Computed values

Formula; Method; Remark; log10 of an upper limit on the rate constant (cm³ molecule⁻¹ s⁻¹) at 100 °C in the high-pressure limit; log10 of an upper limit on the rate constant (cm³ molecule⁻¹ s⁻¹) at 200 °C in the high-pressure limit; log10 of an upper limit on the rate constant (cm³ molecule⁻¹ s⁻¹) at 300 °C in the high-pressure limit; log10 of an upper limit on the rate constant (cm³ molecule⁻¹ s⁻¹) at 400 °C in the high-pressure limit
the gas-phase protolysis InCl3 + HN(CH3)2 → In(N(CH3)2)Cl2 + HCl; collision-limit rate theory on PBE0-D3(BJ)//ωB97X-D3(BJ); "the same calculation in ωB97M-V missed its lab check on rates; no saddle was found, and the real rate may be far lower; the pair may be trapped as a complex"; -22.6; -19.9; -18.2; -17.0
ligand redistribution AlH(CH3)Cl(g) + BH3(g) → AlH2Cl(g) + BH2CH3(g); collision-limit rate theory on PBE0-D3(BJ)//ωB97X-D3(BJ); "not checked against measurements; no saddle was found, and the real rate may be far lower; the pair may be trapped as a complex"; -9.2; -9.2; -9.1; -9.1